DFT results

HSE06+D4 run on AlGaNP (R3m) finished: calculated energy separation between the highest filled and lowest empty states = 0.000 eV
r2SCAN run on Ge₅Si₃ (P3m1), Sb_Si center (site 3 of 3), 16.7% Sb-doped finished: calculated energy separation between the highest filled and lowest empty states = 0.000 eV